Ca$_{7}$Zr(BO$_{3}$)$_{6}$ (space group #148) by HSE => calculated smallest direct gap 6.27 eV
NaSi$_{2}$O$_{4}$(OH) (space group #12) by r²SCAN => bulk modulus 31 GPa
Mn$_{5}$Co$_{3}$ (space group #65), (201) facet by r²SCAN => surface energy per unit area 2.20 J/m2
zinc-blende InAs by r2SCAN+rVV10 => ρ 5.60 g/cm^3, atomisation energy per atom 3.21 eV/atom; vs experimental value: density = 5.69 g/cm³ (zincblende, 300 K), cohesive energy = 549 kJ/mol (zinc blende)
V$_{3}$Ru$_{4}$Si (space group #166), (0001) facet by r²SCAN => work function φ 4.94 eV
Sr$_{3}$Ga$_{2}$O$_{6}$ (space group #148) by r2SCAN0 => magnetic moment per atom 0.00 μB/atom
chalcopyrite MgGeAs$_{2}$, ion: Mg, by: vacancy, directions: 1 by a search for hops corrected in HSE06 (with a learned potential, which alone relaxed some or all structures) => HSE06 migration energy for vacancy-mediated Mg diffusion along the most favorable pathway 0.72 eV
wurtzite AlN by DD-r2SCANH => calculated E$_{gap}$ 6.67 eV; vs experimental value: band gap = 6.2 eV (wurtzite, 298 K)